According to PBEsol, Y₂SiGeO₇ (Cm) has a density ρ of 4.376 g/cm^3, an avg. NN distance rNN of 1.783 Å, an a-axis lattice constant of 6.912 Å, a b-axis lattice constant of 9.043 Å, a c lattice constant of 4.846 Å and a conventional-cell β of 102.0 deg.